## acetylacetone (enol) adsorbed on Si(111), with one F on each top Si atom, 0.87 intact molecules per nm²
r2SCAN+rVV10 results
remark: an idealized termination
deformation energy of the substrate: 0.12 eV
adsorbate contribution to the deformation energy: 0.01 eV
interaction energy of the strained adsorbate and surface in the distortion/interaction analysis: -0.51 eV
change in nonlocal dispersion energy on adsorption: -0.30 eV